DFT results

Zr4IrPt [No. 124], neutral Pt self-interstitial (Pt_{i}), 24-atom host supercell
functional: HSEsol
remark: doubtful: the average over energy may be far from the value at the Fermi level itself, and can even change the other way
N(E) within ~0.4 eV of E_F: 0.776 states/eV per atom

In3Al4P4Sb3 [No. 160], neutral Sb vacancy (VSb) (site 2 of 3), 42-atom host supercell
functional: DFT-r2SCAN
N(E) within ~0.4 eV of E_F: 0.098 states/eV per atom

Zr6CoSe2 [No. 157], neutral Se self-interstitial (Se_{i}), 27-atom host supercell
functional: DFT-HSE06
N(E) within ~0.4 eV of E_F: 0.527 states/eV per atom

ScPdIn5 [No. 123]
functional: DFT-r2SCAN
N(E) within ~0.4 eV of E_F: 0.377 states/eV per atom

Hf4C3Ge [P63/mmc], neutral Hf vacancy (6-fold site), 48-atom cell
functional: r²SCAN-L
N(E) within ~0.4 eV of E_F: 0.207 states/eV per atom

scandium monotelluride (ScTe) [No. 194]
functional: DFT (LDA)
N(E) within ~0.4 eV of E_F: 0.678 states/eV per atom

Y8CSe3S4 [No. 166], neutral Y vacancy (VY) (next to 3 S and 3 Se), 32-atom host supercell
functional: r²SCAN+SOC
N(E) within ~0.4 eV of E_F: 0.332 states/eV per atom

Hf2Ta5C7 [No. 166]
functional: DFT-PBEsol
N(E) within ~0.4 eV of E_F: 0.284 states/eV per atom

Hf4Ti2CN5 [P3m1], neutral N-on-C antisite, 48-atom cell
functional: DFT-r2SCAN
N(E) within ~0.4 eV of E_F: 0.308 states/eV per atom

Mg5Si3 [No. 69], Ge substituting for Si (GeSi) (5-fold site), substituted fraction x = 1/12
functional: DFT-PBEsol
N(E) within ~0.4 eV of E_F: 0.351 states/eV per atom

Mo3ReS4Se4 [No. 25], neutral Se vacancy (VSe) (next to 3 Mo), 24-atom host supercell
functional: vdW-DF-cx
N(E) within ~0.4 eV of E_F: 0.344 states/eV per atom

La2Ru2Zn [No. 12], neutral Zn self-interstitial (Zn_{i}), 30-atom host supercell
functional: DFT-PBEsol
N(E) within ~0.4 eV of E_F: 0.691 states/eV per atom